DFT results

Compound; Space group; Functional; Remark; net magnetic moment μ [μ_B/atom]
RaCO3; Pnma; r2SCAN+rVV10; -; 0.0
InRhZr2Sc2; No. 123; r2SCAN; -; 0.0
NaHf8Cu4Si8As4Te2Se2Cl; I4/mmm; r2SCAN+rVV10; -; 0.0
GaSbSe; Pbam; r2SCAN+D4; -; 0.0
Al3La4O10; No. 139; r2SCAN; -; 0.0
LaTi3NbN5; Pmmn; PBEsol; -; 0.0
Nb12TaNaO33; No. 47; r2SCAN; -; 0.0
NbTiSe4; No. 10; r2SCAN+D4; -; 0.0
Re4Ti5; No. 164; r2SCAN; -; 0.0
Ni16CeSi7O32; No. 215; r2SCAN+U; the magnetic order is undecided; 0.0
Bi2ZrSc; No. 164; r2SCAN+rVV10; -; 0.0
TaZnSr2O5F; No. 7; r2SCAN+rVV10; -; 0.0
Ni4CoY; No. 65; r2SCAN; -; 0.6
TcBiO5; No. 2; r2SCAN+rVV10; -; 0.0
Ti16Hf8CsC16S12; No. 187; r2SCAN; -; 0.0
Al2Zn12LiCs; No. 38; r2SCAN+rVV10; -; 0.0
In5AuSe8; No. 111; r2SCAN+rVV10; -; 0.0
Hf4Ge2N3; No. 164; r2SCAN; -; 0.0
chalcopyrite AgAlSe2; I-42d; r2SCAN; -; 0.0
Pb2YGe; No. 63; r2SCAN; -; 0.0
Nb10S16F3; R3m; r2SCAN+rVV10; -; 0.0
Al3ScN4; No. 31; HSE06; -; 0.0
HfPt2S4; No. 12; r2SCAN+rVV10; -; 0.0
Al2Ir4Ta3Sb3; No. 111; r2SCAN+rVV10; -; 0.0